Relaxed structures from a DFT study of these cases:
- TiI4 adsorbed on a full inhibitor layer of aniline (bound by aniline → C6H6N* + ½ H2; 4.5 per nm²) on bare TiN(100)
- the reaction TiI4 → TiI3* + I* at a full inhibitor layer of aniline (bound by aniline → C6H6N* + ½ H2; 4.5 per nm²) on bare TiN(100)
- the reaction [C6H6N]* + TiI4 → I* + [C6H6N]TiI3* at a full inhibitor layer of aniline (bound by aniline → C6H6N* + ½ H2; 4.5 per nm²) on bare TiN(100)
- TiI4 adsorbed on a full inhibitor layer of aniline (bound by aniline → C6H6N* + ½ H2; 4.5 per nm²), less one molecule per cell, on bare TiN(100)
- the reaction TiI4 → TiI3* + I* at a full inhibitor layer of aniline (bound by aniline → C6H6N* + ½ H2; 4.5 per nm²), less one molecule per cell, on bare TiN(100)
- the reaction [C6H6N]* + TiI4 → I* + [C6H6N]TiI3* at a full inhibitor layer of aniline (bound by aniline → C6H6N* + ½ H2; 4.5 per nm²), less one molecule per cell, on bare TiN(100)

They can include metastable forms and reference structures, such as a clean host or a free molecule. Learned potentials proposed many of the starting structures, and made any amorphous part.

A slab (C48H48I4N88Ti81), relaxed in r2SCAN+rVV10 with the first 80 atoms held:
269
Lattice="13.3585 0 0 0 13.3585 0 0 0 32.5" pbc="T T F"
N 0 0 6
N 6.679 0 6
Ti 4.676 0.668 6
Ti 11.355 0.668 6
N 2.672 1.336 6
N 9.351 1.336 6
Ti 0.668 2.004 6
Ti 7.347 2.004 6
N 5.343 2.672 6
N 12.023 2.672 6
Ti 3.34 3.34 6
Ti 10.019 3.34 6
N 1.336 4.008 6
N 8.015 4.008 6
Ti 6.011 4.676 6
Ti 12.691 4.676 6
N 4.008 5.343 6
N 10.687 5.343 6
Ti 2.004 6.011 6
Ti 8.683 6.011 6
N 0 6.679 6
N 6.679 6.679 6
Ti 4.676 7.347 6
Ti 11.355 7.347 6
N 2.672 8.015 6
N 9.351 8.015 6
Ti 0.668 8.683 6
Ti 7.347 8.683 6
N 5.343 9.351 6
N 12.023 9.351 6
Ti 3.34 10.019 6
Ti 10.019 10.019 6
N 1.336 10.687 6
N 8.015 10.687 6
Ti 6.011 11.355 6
Ti 12.691 11.355 6
N 4.008 12.023 6
N 10.687 12.023 6
Ti 2.004 12.691 6
Ti 8.683 12.691 6
Ti 0 0 8.112
Ti 6.679 0 8.112
N 4.676 0.668 8.112
N 11.355 0.668 8.112
Ti 2.672 1.336 8.112
Ti 9.351 1.336 8.112
N 0.668 2.004 8.112
N 7.347 2.004 8.112
Ti 5.343 2.672 8.112
Ti 12.023 2.672 8.112
N 3.34 3.34 8.112
N 10.019 3.34 8.112
Ti 1.336 4.008 8.112
Ti 8.015 4.008 8.112
N 6.011 4.676 8.112
N 12.691 4.676 8.112
Ti 4.008 5.343 8.112
Ti 10.687 5.343 8.112
N 2.004 6.011 8.112
N 8.683 6.011 8.112
Ti 0 6.679 8.112
Ti 6.679 6.679 8.112
N 4.676 7.347 8.112
N 11.355 7.347 8.112
Ti 2.672 8.015 8.112
Ti 9.351 8.015 8.112
N 0.668 8.683 8.112
N 7.347 8.683 8.112
Ti 5.343 9.351 8.112
Ti 12.023 9.351 8.112
N 3.34 10.019 8.112
N 10.019 10.019 8.112
Ti 1.336 10.687 8.112
Ti 8.015 10.687 8.112
N 6.011 11.355 8.112
N 12.691 11.355 8.112
Ti 4.008 12.023 8.112
Ti 10.687 12.023 8.112
N 2.004 12.691 8.112
N 8.683 12.691 8.112
Ti 4.715 0.673 10.228
Ti 11.378 0.653 10.216
N 2.681 1.329 10.242
N 9.348 1.332 10.236
Ti 0.672 2.01 10.229
Ti 7.327 2.01 10.244
N 12.016 2.679 10.235
Ti 3.332 3.35 10.228
Ti 9.986 3.352 10.218
Ti 6.046 4.661 10.243
Ti 12.733 4.689 10.229
N 10.685 5.344 10.245
Ti 1.958 5.998 10.227
Ti 8.635 6.004 10.227
Ti 4.701 7.328 10.235
Ti 11.387 7.329 10.215
N 2.679 8.004 10.244
N 9.359 8.007 10.23
Ti 0.675 8.682 10.239
Ti 7.351 8.692 10.222
N 5.338 9.354 10.24
N 12.021 9.357 10.238
Ti 3.312 10.027 10.22
Ti 9.994 10.033 10.211
N 8.021 10.684 10.248
Ti 6.053 11.362 10.223
Ti 12.738 11.367 10.226
N 4.009 12.027 10.249
N 10.687 12.023 10.245
Ti 1.963 12.681 10.218
Ti 8.637 12.688 10.216
N 6.677 0.005 10.26
N 13.357 0.009 10.254
N 5.339 2.676 10.269
N 1.34 4.001 10.255
N 8.014 4.002 10.263
N 4.008 5.342 10.253
N 0.001 6.686 10.262
N 6.674 6.681 10.264
N 1.34 10.679 10.255
Ti 2.672 1.34 12.224
Ti 9.332 1.342 12.229
Ti 12.025 2.667 12.213
Ti 3.997 5.341 12.243
Ti 10.678 5.351 12.234
Ti 2.675 8.023 12.232
Ti 9.353 8.018 12.211
Ti 5.355 9.344 12.225
Ti 12.031 9.345 12.219
Ti 3.996 12.016 12.232
Ti 10.68 12.026 12.23
N 4.655 0.644 12.316
N 11.314 0.672 12.304
N 0.668 2.007 12.328
N 7.357 1.995 12.347
N 3.33 3.334 12.292
N 10.044 3.333 12.311
N 6.011 4.697 12.35
N 12.683 4.678 12.34
N 2.012 6.008 12.347
N 8.695 6.029 12.338
N 11.326 7.35 12.315
N 7.362 8.694 12.303
N 3.361 10.005 12.339
N 10.052 10.006 12.317
N 6.009 11.343 12.325
N 12.679 11.362 12.33
N 2.014 12.701 12.317
N 8.699 12.692 12.314
Ti 5.358 2.668 12.426
N 4.651 7.347 12.353
N 0.669 8.69 12.352
Ti 8.066 4.029 12.539
Ti 6.651 6.685 12.459
Ti 13.326 6.662 12.538
Ti 1.369 10.694 12.529
Ti 8.069 10.662 12.514
Ti 13.32 13.354 12.502
Ti 1.357 3.989 12.574
Ti 6.657 13.298 12.55
H 9.75 1.839 14.291
H 9.553 8.349 14.447
N 13.162 0.21 14.456
H 2.364 1.47 14.541
N 1.383 3.974 14.538
N 8.278 4.101 14.493
N 13.187 6.826 14.509
N 6.672 7.096 14.521
N 8.22 10.704 14.463
N 1.453 10.9 14.481
H 5.141 10.995 14.549
N 6.623 13.238 14.512
H 11.875 4.483 14.605
H 2.305 8.369 14.616
H 11.996 11.167 14.626
H 0.232 1.094 14.722
H 7.364 7.822 14.696
H 1.185 11.857 14.712
H 7.132 0.709 14.823
H 1.068 4.896 14.84
H 4.775 5.306 14.79
H 0.292 7.686 14.799
H 7.834 11.605 14.751
H 7.871 4.954 14.875
I 5.175 2.686 15.101
C 9.257 1.999 15.248
C 9.267 8.729 15.427
C 2.104 1.861 15.52
C 8.587 3.217 15.488
C 11.912 5.018 15.549
C 8.623 9.976 15.545
C 5.24 11.488 15.511
C 11.98 11.739 15.547
C 1.586 3.161 15.632
C 12.57 6.262 15.608
C 5.951 6.9 15.632
C 2.094 8.838 15.576
C 1.656 10.172 15.618
C 5.983 12.678 15.602
C 12.558 13.021 15.566
C 4.945 5.9 15.678
H 9.99 0.145 16.028
C 9.492 1.078 16.26
H 10.068 7.003 16.403
H 2.813 0.087 16.484
C 9.606 7.972 16.538
H 4.181 9.948 16.549
C 2.366 1.067 16.625
H 10.968 3.436 16.632
H 2.535 7.059 16.641
C 4.713 10.885 16.645
C 11.42 4.417 16.699
C 2.258 8.098 16.732
H 11.129 10.147 16.686
C 11.514 11.157 16.715
C 12.569 0.361 16.79
H 12.965 1.37 16.817
C 8.235 3.487 16.827
H 3.569 4.776 16.839
C 4.286 5.589 16.83
C 6.154 7.667 16.82
H 6.857 8.489 16.801
C 1.314 3.619 16.941
C 12.631 6.904 16.863
H 13.075 7.89 16.928
C 8.381 10.446 16.856
C 1.428 10.732 16.893
C 6.116 13.26 16.88
H 6.673 0.823 16.979
H 7.894 11.407 16.983
H 1.093 11.761 16.961
H 7.747 4.431 17.051
H 0.904 4.615 17.073
C 9.118 1.364 17.566
C 8.51 2.587 17.84
C 9.368 8.463 17.817
C 2.099 1.542 17.901
C 11.533 5.042 17.936
C 4.872 11.462 17.899
C 11.573 11.841 17.925
C 12.095 13.131 17.948
C 1.566 2.822 18.046
C 4.507 6.335 18.018
C 12.134 6.296 18.004
C 5.417 7.432 17.956
C 2.032 8.665 17.981
C 8.754 9.705 17.962
C 1.616 9.993 18.046
C 5.57 12.662 18.003
H 9.306 0.647 18.355
H 9.656 7.882 18.681
H 2.305 0.926 18.767
H 11.153 4.557 18.827
H 3.698 6.354 18.758
H 5.51 8.12 18.795
H 4.451 10.985 18.776
H 11.215 11.37 18.833
H 12.13 0.333 18.876
H 8.233 2.838 18.857
H 2.146 8.08 18.886
H 1.349 3.211 19.035
H 12.211 6.815 18.953
H 8.556 10.101 18.953
H 1.425 10.458 19.006
H 5.702 13.137 18.969
I 5.066 3.011 19.472
Ti 5.624 5.494 19.696
I 8.162 5.716 20.101
I 4.413 6.526 21.733

A slab (C48H48I4N88Ti81, net moment 0.8 μB), relaxed in r2SCAN+rVV10 with the first 80 atoms held:
269
Lattice="13.3585 0 0 0 13.3585 0 0 0 32.5" pbc="T T F"
N 0 0 6
N 6.679 0 6
Ti 4.676 0.668 6
Ti 11.355 0.668 6
N 2.672 1.336 6
N 9.351 1.336 6
Ti 0.668 2.004 6
Ti 7.347 2.004 6
N 5.343 2.672 6
N 12.023 2.672 6
Ti 3.34 3.34 6
Ti 10.019 3.34 6
N 1.336 4.008 6
N 8.015 4.008 6
Ti 6.011 4.676 6
Ti 12.691 4.676 6
N 4.008 5.343 6
N 10.687 5.343 6
Ti 2.004 6.011 6
Ti 8.683 6.011 6
N 0 6.679 6
N 6.679 6.679 6
Ti 4.676 7.347 6
Ti 11.355 7.347 6
N 2.672 8.015 6
N 9.351 8.015 6
Ti 0.668 8.683 6
Ti 7.347 8.683 6
N 5.343 9.351 6
N 12.023 9.351 6
Ti 3.34 10.019 6
Ti 10.019 10.019 6
N 1.336 10.687 6
N 8.015 10.687 6
Ti 6.011 11.355 6
Ti 12.691 11.355 6
N 4.008 12.023 6
N 10.687 12.023 6
Ti 2.004 12.691 6
Ti 8.683 12.691 6
Ti 0 0 8.112
Ti 6.679 0 8.112
N 4.676 0.668 8.112
N 11.355 0.668 8.112
Ti 2.672 1.336 8.112
Ti 9.351 1.336 8.112
N 0.668 2.004 8.112
N 7.347 2.004 8.112
Ti 5.343 2.672 8.112
Ti 12.023 2.672 8.112
N 3.34 3.34 8.112
N 10.019 3.34 8.112
Ti 1.336 4.008 8.112
Ti 8.015 4.008 8.112
N 6.011 4.676 8.112
N 12.691 4.676 8.112
Ti 4.008 5.343 8.112
Ti 10.687 5.343 8.112
N 2.004 6.011 8.112
N 8.683 6.011 8.112
Ti 0 6.679 8.112
Ti 6.679 6.679 8.112
N 4.676 7.347 8.112
N 11.355 7.347 8.112
Ti 2.672 8.015 8.112
Ti 9.351 8.015 8.112
N 0.668 8.683 8.112
N 7.347 8.683 8.112
Ti 5.343 9.351 8.112
Ti 12.023 9.351 8.112
N 3.34 10.019 8.112
N 10.019 10.019 8.112
Ti 1.336 10.687 8.112
Ti 8.015 10.687 8.112
N 6.011 11.355 8.112
N 12.691 11.355 8.112
Ti 4.008 12.023 8.112
Ti 10.687 12.023 8.112
N 2.004 12.691 8.112
N 8.683 12.691 8.112
Ti 4.715 0.673 10.228
Ti 11.378 0.653 10.215
N 2.681 1.329 10.241
N 9.348 1.332 10.237
Ti 0.672 2.011 10.228
Ti 7.326 2.01 10.244
N 12.016 2.679 10.235
Ti 3.334 3.35 10.229
Ti 9.985 3.353 10.218
Ti 6.046 4.662 10.242
Ti 12.734 4.689 10.229
N 10.685 5.344 10.246
Ti 1.958 5.998 10.227
Ti 8.634 6.005 10.223
Ti 4.702 7.327 10.233
Ti 11.387 7.328 10.216
N 2.679 8.004 10.245
N 9.359 8.007 10.23
Ti 0.675 8.682 10.239
Ti 7.35 8.69 10.222
N 5.338 9.355 10.24
N 12.02 9.357 10.238
Ti 3.312 10.027 10.221
Ti 9.993 10.033 10.212
N 8.021 10.684 10.248
Ti 6.054 11.363 10.223
Ti 12.738 11.366 10.225
N 4.009 12.027 10.25
N 10.686 12.023 10.245
Ti 1.962 12.681 10.218
Ti 8.637 12.688 10.216
N 6.677 0.005 10.259
N 13.356 0.009 10.253
N 5.339 2.677 10.271
N 1.341 4.001 10.254
N 8.014 4.002 10.261
N 4.008 5.343 10.254
N 0.001 6.686 10.262
N 6.674 6.681 10.265
N 1.34 10.679 10.254
Ti 2.671 1.34 12.224
Ti 9.334 1.342 12.228
Ti 12.024 2.667 12.213
Ti 3.998 5.342 12.244
Ti 10.68 5.35 12.235
Ti 2.674 8.024 12.233
Ti 9.35 8.018 12.212
Ti 5.356 9.344 12.225
Ti 12.031 9.344 12.219
Ti 3.997 12.016 12.233
Ti 10.681 12.026 12.231
N 4.655 0.646 12.316
N 11.314 0.672 12.303
N 0.667 2.006 12.326
N 7.357 1.994 12.345
N 3.331 3.334 12.292
N 10.044 3.333 12.31
N 6.011 4.7 12.346
N 12.684 4.679 12.339
N 2.013 6.008 12.347
N 8.692 6.03 12.334
N 11.326 7.35 12.316
N 7.361 8.693 12.304
N 3.361 10.006 12.34
N 10.051 10.006 12.315
N 6.009 11.344 12.324
N 12.678 11.362 12.328
N 2.014 12.702 12.315
N 8.699 12.692 12.314
Ti 5.357 2.665 12.438
N 4.653 7.348 12.351
N 0.669 8.69 12.354
Ti 8.067 4.029 12.541
Ti 6.648 6.686 12.497
Ti 13.326 6.662 12.545
Ti 1.368 10.696 12.533
Ti 8.069 10.663 12.52
Ti 13.319 13.356 12.502
Ti 1.357 3.988 12.577
Ti 6.658 13.299 12.555
H 9.733 1.831 14.293
H 9.577 8.356 14.427
N 13.158 0.211 14.453
H 2.383 1.46 14.519
N 1.384 3.959 14.536
N 8.28 4.106 14.488
N 13.188 6.817 14.51
N 6.672 7.05 14.518
N 8.22 10.696 14.464
N 1.449 10.912 14.479
H 5.146 10.99 14.548
N 6.622 13.236 14.511
H 11.887 4.468 14.599
H 2.286 8.38 14.626
H 11.982 11.172 14.619
H 0.239 1.089 14.723
H 7.385 7.752 14.707
H 1.185 11.871 14.704
H 7.134 0.706 14.822
H 1.067 4.877 14.848
H 4.723 5.307 14.787
H 0.291 7.677 14.805
H 7.832 11.594 14.761
H 7.876 4.964 14.865
I 5.189 2.693 15.098
C 9.249 2.003 15.253
C 9.274 8.717 15.41
C 2.118 1.842 15.502
C 8.59 3.227 15.49
C 11.921 5 15.544
C 8.621 9.957 15.541
C 5.243 11.483 15.51
C 11.965 11.745 15.54
C 1.592 3.137 15.624
C 12.573 6.246 15.609
C 5.933 6.868 15.636
C 2.078 8.853 15.584
C 1.649 10.189 15.621
C 5.984 12.675 15.603
C 12.55 13.024 15.562
C 4.905 5.897 15.676
H 9.973 0.148 16.04
C 9.484 1.087 16.269
H 10.078 6.981 16.368
H 2.845 0.067 16.451
C 9.612 7.947 16.513
H 4.192 9.939 16.55
C 2.39 1.041 16.6
H 10.978 3.413 16.622
C 4.719 10.878 16.645
C 11.428 4.394 16.692
H 2.51 7.08 16.661
C 2.237 8.119 16.744
H 11.108 10.155 16.679
C 11.497 11.164 16.708
C 12.566 0.362 16.786
H 12.97 1.368 16.815
C 8.248 3.51 16.828
H 3.503 4.799 16.838
C 4.237 5.596 16.831
C 6.16 7.615 16.819
H 6.893 8.409 16.811
C 1.319 3.583 16.936
C 12.631 6.884 16.865
H 13.072 7.871 16.933
C 8.37 10.41 16.855
C 1.424 10.759 16.891
C 6.117 13.257 16.879
H 6.671 0.823 16.979
H 7.877 11.366 16.991
H 1.094 11.789 16.953
H 7.769 4.459 17.051
H 0.903 4.575 17.076
C 9.118 1.385 17.575
C 8.522 2.615 17.845
C 9.362 8.419 17.796
C 2.126 1.507 17.879
C 11.534 5.017 17.93
C 4.879 11.457 17.899
C 11.558 11.847 17.918
C 12.087 13.134 17.944
C 1.584 2.782 18.035
C 4.462 6.344 18.007
C 12.132 6.272 18.003
C 5.412 7.392 17.96
C 2.016 8.695 17.99
C 8.743 9.657 17.954
C 1.609 10.025 18.048
C 5.572 12.659 18.002
H 9.305 0.673 18.368
H 2.347 0.891 18.742
H 9.634 7.822 18.654
H 11.147 4.533 18.818
H 3.692 6.33 18.783
H 5.525 8.073 18.802
H 4.462 10.978 18.776
H 11.198 11.377 18.826
H 12.125 0.333 18.873
H 8.252 2.875 18.861
H 2.135 8.115 18.897
H 8.536 10.036 18.949
H 1.373 3.164 19.028
H 12.203 6.789 18.954
H 1.424 10.497 19.007
H 5.7 13.137 18.967
I 5.115 3.019 19.495
Ti 5.674 5.532 19.746
I 8.23 5.697 20.225
I 4.42 6.709 21.703

A slab (C48H48I4N88Ti81), relaxed in r2SCAN+rVV10 with the first 80 atoms held:
269
Lattice="13.3585 0 0 0 13.3585 0 0 0 32.5" pbc="T T F"
N 0 0 6
N 6.679 0 6
Ti 4.676 0.668 6
Ti 11.355 0.668 6
N 2.672 1.336 6
N 9.351 1.336 6
Ti 0.668 2.004 6
Ti 7.347 2.004 6
N 5.343 2.672 6
N 12.023 2.672 6
Ti 3.34 3.34 6
Ti 10.019 3.34 6
N 1.336 4.008 6
N 8.015 4.008 6
Ti 6.011 4.676 6
Ti 12.691 4.676 6
N 4.008 5.343 6
N 10.687 5.343 6
Ti 2.004 6.011 6
Ti 8.683 6.011 6
N 0 6.679 6
N 6.679 6.679 6
Ti 4.676 7.347 6
Ti 11.355 7.347 6
N 2.672 8.015 6
N 9.351 8.015 6
Ti 0.668 8.683 6
Ti 7.347 8.683 6
N 5.343 9.351 6
N 12.023 9.351 6
Ti 3.34 10.019 6
Ti 10.019 10.019 6
N 1.336 10.687 6
N 8.015 10.687 6
Ti 6.011 11.355 6
Ti 12.691 11.355 6
N 4.008 12.023 6
N 10.687 12.023 6
Ti 2.004 12.691 6
Ti 8.683 12.691 6
Ti 0 0 8.112
Ti 6.679 0 8.112
N 4.676 0.668 8.112
N 11.355 0.668 8.112
Ti 2.672 1.336 8.112
Ti 9.351 1.336 8.112
N 0.668 2.004 8.112
N 7.347 2.004 8.112
Ti 5.343 2.672 8.112
Ti 12.023 2.672 8.112
N 3.34 3.34 8.112
N 10.019 3.34 8.112
Ti 1.336 4.008 8.112
Ti 8.015 4.008 8.112
N 6.011 4.676 8.112
N 12.691 4.676 8.112
Ti 4.008 5.343 8.112
Ti 10.687 5.343 8.112
N 2.004 6.011 8.112
N 8.683 6.011 8.112
Ti 0 6.679 8.112
Ti 6.679 6.679 8.112
N 4.676 7.347 8.112
N 11.355 7.347 8.112
Ti 2.672 8.015 8.112
Ti 9.351 8.015 8.112
N 0.668 8.683 8.112
N 7.347 8.683 8.112
Ti 5.343 9.351 8.112
Ti 12.023 9.351 8.112
N 3.34 10.019 8.112
N 10.019 10.019 8.112
Ti 1.336 10.687 8.112
Ti 8.015 10.687 8.112
N 6.011 11.355 8.112
N 12.691 11.355 8.112
Ti 4.008 12.023 8.112
Ti 10.687 12.023 8.112
N 2.004 12.691 8.112
N 8.683 12.691 8.112
Ti 4.699 0.651 10.215
Ti 11.387 0.67 10.228
N 2.669 1.332 10.242
N 9.358 1.328 10.241
Ti 0.634 1.983 10.234
Ti 7.349 2.016 10.228
N 5.342 2.679 10.236
Ti 3.333 3.348 10.227
Ti 10.016 3.344 10.226
N 1.332 3.999 10.244
Ti 6.055 4.692 10.23
Ti 12.702 4.675 10.24
N 4.006 5.344 10.244
N 10.679 5.344 10.247
Ti 1.958 6.026 10.225
Ti 8.639 5.997 10.229
Ti 4.71 7.327 10.215
Ti 11.386 7.329 10.221
N 2.682 8.011 10.232
N 9.359 8.005 10.247
Ti 0.67 8.684 10.222
Ti 7.353 8.684 10.237
N 5.34 9.357 10.241
N 12.016 9.358 10.243
Ti 3.312 10.029 10.217
Ti 9.989 10.03 10.225
Ti 6.058 11.366 10.227
Ti 12.736 11.366 10.227
N 4.008 12.022 10.248
Ti 1.964 12.684 10.219
Ti 8.642 12.679 10.22
N 6.677 0.01 10.255
N 12.017 2.676 10.268
N 8.022 4.002 10.258
N 6.682 6.686 10.264
N 13.355 6.681 10.259
N 1.341 10.68 10.253
N 8.018 10.68 10.255
N 10.688 12.025 10.251
N 13.355 13.356 10.26
Ti 9.349 1.341 12.224
Ti 2.664 1.352 12.226
Ti 5.342 2.674 12.222
Ti 4.005 5.342 12.226
Ti 10.691 5.339 12.24
Ti 2.667 8.002 12.22
Ti 9.35 8.024 12.232
Ti 5.35 9.345 12.221
Ti 12.033 9.345 12.226
Ti 4.002 12.027 12.237
Ti 10.677 12.018 12.237
N 4.635 0.674 12.31
N 11.334 0.652 12.331
N 0.68 1.99 12.334
N 7.352 2.013 12.32
N 3.347 3.339 12.34
N 10.024 3.331 12.304
Ti 1.332 4.025 12.255
N 12.693 4.707 12.326
N 8.693 6.01 12.34
N 4.649 7.346 12.319
N 11.326 7.346 12.328
N 0.68 8.686 12.303
N 7.351 8.691 12.346
N 3.37 10.004 12.32
N 10.037 10.008 12.35
N 12.69 11.341 12.329
N 5.998 11.363 12.331
N 2.024 12.688 12.319
N 8.692 12.703 12.315
Ti 12.029 2.654 12.429
N 6.005 4.682 12.36
N 2.009 6.009 12.361
Ti 6.642 0.006 12.491
Ti 1.392 10.657 12.531
Ti 8.041 10.695 12.543
Ti 13.35 13.305 12.548
Ti 8.046 3.992 12.576
Ti 6.653 6.664 12.554
Ti 13.32 6.695 12.576
N 6.5 0.261 14.447
H 2.545 4.367 14.39
H 2.986 8.374 14.448
H 9.254 1.509 14.456
N 8.129 3.964 14.54
N 6.58 6.882 14.519
N 13.234 7.083 14.503
N 1.524 10.653 14.483
N 8.064 10.907 14.485
N 13.329 13.252 14.513
H 3.284 1.98 14.62
H 11.838 11.016 14.557
H 7.016 1.098 14.714
H 0.605 7.764 14.711
H 7.055 7.754 14.749
H 9.136 8.462 14.686
H 5.229 11.28 14.665
H 7.734 11.85 14.697
H 0.434 0.753 14.816
H 5.336 4.519 14.814
H 11.161 5.396 14.833
H 1.121 11.54 14.789
H 7.815 4.873 14.88
I 12.133 2.824 15.11
C 2.325 3.803 15.291
C 8.949 1.847 15.443
C 2.72 2.474 15.409
C 2.621 8.691 15.425
C 11.949 11.504 15.52
C 5.162 11.911 15.547
C 5.793 13.169 15.538
C 8.392 3.126 15.604
C 8.863 8.927 15.633
C 1.911 9.901 15.557
C 8.316 10.22 15.642
C 12.696 12.692 15.608
C 5.398 5.113 15.722
C 11.477 5.921 15.727
C 6.023 6.372 15.675
C 12.508 6.863 15.652
H 1.43 5.505 16.235
H 9.68 0.043 16.336
C 1.729 4.469 16.343
H 3.498 6.99 16.38
C 9.221 1.01 16.514
C 2.963 7.92 16.527
C 2.483 1.8 16.603
H 10.916 9.954 16.565
C 5.771 0.567 16.727
H 2.777 0.762 16.709
H 6.243 1.545 16.735
H 4.219 10.4 16.722
C 11.44 10.894 16.657
C 4.618 11.404 16.717
H 9.513 7.249 16.763
C 12.838 7.55 16.838
C 9.105 8.244 16.81
H 0.205 8.348 16.792
C 8.129 3.53 16.931
H 4.5 3.605 16.943
C 4.945 4.591 16.927
C 6.106 7.104 16.88
H 6.525 8.102 16.859
C 1.611 10.318 16.874
C 8.036 10.796 16.9
H 7.621 11.797 16.937
C 12.846 13.264 16.889
H 0.041 0.829 16.985
H 10.219 4.74 16.984
C 10.945 5.542 16.952
H 1.082 11.254 17.016
H 7.712 4.517 17.104
C 1.532 3.813 17.563
C 1.897 2.461 17.671
C 8.949 1.431 17.809
C 2.642 8.344 17.811
C 5.198 0.063 17.881
C 11.613 11.464 17.913
C 4.626 12.151 17.891
C 8.407 2.7 18.005
C 12.257 7.218 18.049
C 8.831 8.826 18.042
C 1.974 9.557 17.971
C 12.309 12.664 18.014
C 5.075 5.305 18.112
C 11.339 6.171 18.127
C 5.653 6.572 18.073
C 8.293 10.11 18.073
H 0.672 5.438 18.357
H 9.169 0.784 18.649
H 1.721 1.929 18.599
N 0.99 4.504 18.633
H 2.916 7.74 18.668
H 5.207 0.665 18.784
H 11.21 10.975 18.791
H 4.201 11.741 18.799
H 12.538 7.771 18.938
H 8.198 3.052 19.009
H 4.724 4.881 19.046
H 5.743 7.161 18.979
H 9.029 8.28 18.956
H 1.719 9.911 18.964
H 8.07 10.588 19.021
H 12.449 13.137 18.98
H 10.916 5.87 19.078
I 11.887 2.603 20.375
Ti 0.592 4.144 20.428
I 2.636 2.941 21.429
I 0.146 6.358 21.659
